Calculated properties

vanadium tetrasulfide (P-1, no. 2), spin-paired calculation; r2SCAN+rVV10; energy of formation -0.61 eV/atom
Fe4ThSi4 (I4/mmm, no. 139); r2SCAN; density 7.92 g/cm³; energy above competing phases 20 meV/atom; cohesive energy 5.21 eV/atom; states at Fermi level 0.39 per eV per atom